{"compound": "beta-Li3N", "space_group": "P63/mmc", "system": "+4.5% shear strain between [11-20] and [1-100]", "method": "DFT-PBEsol", "electron effective mass m* [m_0]": 0.33}
{"compound": "TaTiRh2", "space_group": "P4/mmm", "method": "TM", "computed energy band gap [eV]": 0.00}